Computed values

When KNa4PI2 (R-3m) is calculated with r²SCAN, the enthalpy of formation is -1.00 eV/atom.
We ran r²SCAN+U on orthorhombic Ni2PtO4 (Imma, #74) and found that its enthalpy of formation is -0.97 eV/atom.